DFT results

Crystal & Space group & Case & Functional & Remark & Surface energy [J/m²] \\
\hline
tetragonal TiCo$_{2}$Al$_{2}$ & I4mm & (110) slab, 4.0 Å slab & GGA-PBEsol & - & 2.14 \\
orthorhombic ZrNbZn$_{2}$ & Amm2 & (010) slab, 6.3 Å slab & optB88-vdW & doubtful: it includes the strain energy of another functional's geometry & 1.89 \\
full-Heusler TiFe$_{2}$Sn & - & (110) slab, 6.3 Å slab & r²SCAN & doubtful & 2.40 \\
rhombohedral Hf$_{3}$N$_{2}$ & R3m & (11-20) slab, 6.4 Å slab & GGA-PBE & - & 2.21 \\
monoclinic BaSrCuO$_{3}$ & C2/m & (100) slab, 19.5 Å slab & GGA-PBE & - & 0.42 \\
monoclinic Fe$_{3}$PtNi$_{2}$ & C2/m & (100) slab, 7.7 Å slab & MACE-MPA-0 (machine-learned potential) & - & 2.30 \\
HfOS & P213 & (001) surface, 11.3 Å film & DFT-LDA & doubtful: it includes the strain energy of another functional's geometry & 1.96 \\
MgZr2TiBi2 & Immm & (100) surface, 6.3 Å film & PET-OMat-S (machine-learned potential) & doubtful: the cell's symmetry or starting geometry may have kept it from a lower structure & 0.89 \\